We ran rMGGAC on Y$_{3}$GaN in Pm-3m and found that its electronic DOS in a window of about ±0.4 eV centered on the Fermi energy is 0.385 states/eV per atom. We ran PBEsol on ScPd$_{6}$PbGe in P-6 and found that its electronic DOS in a window of about ±0.4 eV centered on the Fermi energy is 0.344 states/eV per atom, its isotropic shear modulus μ (Hill approximation) is 39.86 GPa, its Hill-averaged Young's modulus is 109.6 GPa, its highest zone-center phonon frequency of the computed cell is 251.8 1/cm, its ΔE$_{mix}$ vs. P-62m ScPd$_{6}$Ge$_{2}$ and P-62m ScPd$_{6}$Pb$_{2}$ is 13.79 meV/atom and its Poisson's ratio (Hill) is 0.374. When RuPt in R-3m is calculated with WC, the electronic DOS in a window of about ±0.4 eV centered on the Fermi energy is 1.331 states/eV per atom. We ran LDA on a neutral Al-on-Ge antisite in Y3CuAl3Ge2 in P31m (27-atom cell) and found that its electronic DOS in a window of about ±0.4 eV centered on the Fermi energy is 0.424 states/eV per atom. When a neutral missing N atom in BaPtN in P4$_{2}$/mmc (calculated in a cell of 24 atoms) is calculated with AM05, the electronic DOS in a window of about ±0.4 eV centered on the Fermi energy is 0.397 states/eV per atom. When Ti2Zn5Sn in Pbam is calculated with r2SCAN+SOC, the electronic DOS in a window of about ±0.4 eV centered on the Fermi energy is 0.402 states/eV per atom. When a neutral Hf-on-Ti antisite in HfTi$_{2}$MoN$_{4}$ in P-3m1 (calculated in a cell of 32 atoms) is calculated with HISS, the electronic DOS in a window of about ±0.4 eV centered on the Fermi energy is 0.292 states/eV per atom. When Pd at the Pt position (site 1 of 3) in Zr$_{3}$Pt$_{4}$ in R-3 (1 of 16 replaced) is calculated with PBEsol, the electronic DOS in a window of about ±0.4 eV centered on the Fermi energy is 0.650 states/eV per atom.